Computed values

At the r2SCAN level, the (111) face of Co8RhS8 [Fm-3m] (Rh termination above Co and, on the other side, Co termination above 4 S) shows a mean surface energy of 1.16 J/m² and a mean tensile surface stress averaged over directions of -1.2 N/m.
According to r2SCAN, the (001) surface of Ba2SrRuO6 [I4/m] (ending in SrRuO4 over O and, on the other side, ending in O over 2 Ba) has a mean surface energy of 0.88 J/m² and a mean tensile surface stress averaged over directions of 0.6 N/m.
According to r2SCAN, the (100) surface of Mg2Ir5SiB2 [P4/mbm] (ending in B over Ir and, on the other side, ending in Mg over Ir) has a mean surface energy of 2.31 J/m² and a mean tensile surface stress averaged over directions of 2.0 N/m.
At the r2SCAN level, the (10-11) face of Co6Ge4Sc [P-6m2] (Co termination above 3 Ge and, on the other side, Sc termination above Co and Ge) shows a mean surface energy of 1.81 J/m² and a mean tensile surface stress averaged over directions of 1.0 N/m.
At the r2SCAN level, the (10-10) face of Co3FeGa2 [P-3m1] (FeCo2Ga termination above FeCo2Ga and, on the other side, Co2Ga2 termination above FeCo2Ga) shows a mean surface energy of 2.28 J/m² and a mean tensile surface stress averaged over directions of 2.1 N/m.
According to r2SCAN, the (111) face of argyrodite Ag7PS6 (S (out of Ag3S) termination above 3 Ag and Ag and, on the other side, 3 S termination above 6 Ag, 3 Ag, 3 Ag (out of Ag3S) and 4 S) has a mean surface energy of 0.32 J/m² and a mean tensile surface stress averaged over directions of 0.0 N/m.
According to r2SCAN, the (02-21) face of O6SnSr4 [R-3c] (O termination above Sr2O (out of Sr2O2) and O and, on the other side, O (out of Sr2O2) termination above O and Sr) has a mean surface energy of 1.16 J/m², a filled surface states above valence top of 0.64 eV, an empty surface states below conduction bottom of 0.63 eV and a mean tensile surface stress averaged over directions of 0.4 N/m.
At the r2SCAN level, the (001) surface of AgMnS2 [C2/m] (ending in S over Mn and, on the other side, ending in Ag over S) shows a mean surface energy of 0.76 J/m² and a mean tensile surface stress averaged over directions of 1.3 N/m.
According to r2SCAN+U, the (10-10) face of 9R-cesium nickel trifluoride (CsF0.5 (out of Cs3Ni3F) termination above half a layer of F, 0.5 F (out of 2 F), half a layer of F, Cs2Ni1.5F (out of Cs3Ni3F), F, half a layer of F, 1.5 F (out of 2 F), 2 F, half a layer of F, Cs2.5Ni3F (out of Cs3Ni3F) and F and, on the other side, 0.5 Cs (out of Cs3Ni3F) termination above half a layer of F, 0.5 F (out of 2 F), half a layer of F, CsNi1.5 (out of Cs3Ni3F), F, half a layer of F, 1.5 F (out of 2 F), 2 F, half a layer of F, Cs2Ni3F0.5 (out of Cs3Ni3F) and F) has a mean surface energy of 0.39 J/m², a filled surface states above valence top of 0.31 eV, an empty surface states below conduction bottom of 0.83 eV and a mean tensile surface stress averaged over directions of 0.2 N/m.
According to r2SCAN, the (110) face of HfN3Zr5 [Cmmm] (Zr termination above Zr, N, Zr and Zr and, on the other side, N termination above Zr, Zr, N, Zr and Hf) has a mean surface energy of 2.03 J/m² and a mean tensile surface stress averaged over directions of 2.6 N/m.
According to r2SCAN, the (001) surface of Ti5NbSb2 [P-4m2] (ending in Ti over Sb and, on the other side, ending in Sb over 2 Ti) has a mean surface energy of 1.66 J/m² and a mean tensile surface stress averaged over directions of 1.8 N/m.
At the r2SCAN+rVV10 level, the (101) face of SSn3Te2 [Immm] (Te termination above Sn and, on the other side, SnS termination above Te) shows a mean surface energy of 0.34 J/m² and a mean tensile surface stress averaged over directions of 0.0 N/m.
At the r2SCAN level, the (100) face of Ag3Pt [Pm-3m] (PtAg termination above 2 Ag and, on the other side, 2 Ag termination above PtAg) shows a mean surface energy of 1.28 J/m² and a mean tensile surface stress averaged over directions of 1.6 N/m.
According to r2SCAN+rVV10, the (110) face of AgAl2CuTe4 [I-4] (AgAlTe2 termination above CuAlTe and, on the other side, Te termination above CuAlTe) has a mean surface energy of 0.47 J/m², an empty surface states below conduction bottom of 0.24 eV and a mean tensile surface stress averaged over directions of 0.7 N/m.
At the r2SCAN level, the (10-10) face of Sn3Y5 [P63/mcm] (YSn termination above Y and, on the other side, Y termination above Y and Sn) shows a mean surface energy of 1.18 J/m² and a mean tensile surface stress averaged over directions of 0.6 N/m.
At the r2SCAN level, the (110) face of AlAu2Zr3 [Fd-3m] (Zr2Au2Al termination above Au and, on the other side, Au termination above 2 Zr) shows a mean surface energy of 1.73 J/m² and a mean tensile surface stress averaged over directions of 1.6 N/m.
At the r2SCAN level, the (001) surface of Ti4IrAg [P4/mmm] (ending in Ag over Ti and, on the other side, ending in Ti over Ti and Ir) shows a mean surface energy of 1.47 J/m² and a mean tensile surface stress averaged over directions of 1.6 N/m.
At the r2SCAN level, the (100) face of L12 Ir3Ti [Pm-3m] (TiIr termination above 2 Ir and, on the other side, 2 Ir termination above TiIr) shows a mean surface energy of 3.28 J/m² and a mean tensile surface stress averaged over directions of 2.8 N/m.
According to r2SCAN, the (011) face of CuGe6Ho2 [Amm2] (Ge termination above Ge and Cu and, on the other side, Ge termination above Ho, Ge and Ge) has a mean surface energy of 0.88 J/m² and a mean tensile surface stress averaged over directions of 1.2 N/m.
According to r2SCAN, the (001) face of titanium(IV) carbonate [P21/c] (half a layer of O termination above C and, on the other side, half a layer of O termination above Ti) has a mean surface energy of 0.50 J/m², a filled surface states above valence top of 0.66 eV and a mean tensile surface stress averaged over directions of -0.2 N/m.
According to r2SCAN, the (001) face of Al9La2Rh3 [Cmcm] (La2Al3 termination above 2 Al and, on the other side, 2 Al termination above Al) has a mean surface energy of 1.42 J/m² and a mean tensile surface stress averaged over directions of 1.7 N/m.
According to r2SCAN, the (0001) face of Bi3CuZr5 [P63/mcm] (Zr (out of Zr2Cu) termination above Zr3Bi3 and, on the other side, ZrCu (out of Zr2Cu) termination above Zr3Bi3) has a mean surface energy of 1.30 J/m² and a mean tensile surface stress averaged over directions of 1.9 N/m.
According to r2SCAN, the (001) face of O8SnZr3 [I-42m] (2 O termination above 2 Zr and, on the other side, 2 O termination above ZrSn) has a mean surface energy of 1.29 J/m², a filled surface states above valence top of 0.51 eV, an empty surface states below conduction bottom of 0.65 eV and a mean tensile surface stress averaged over directions of 2.6 N/m.
At the r2SCAN+U level, the (10-11) face of CoO6RuSr [P312] (half a layer of O termination above 2 O and Ru and, on the other side, half a layer of O termination above Co) shows a mean surface energy of 0.70 J/m² and a mean tensile surface stress averaged over directions of 0.4 N/m.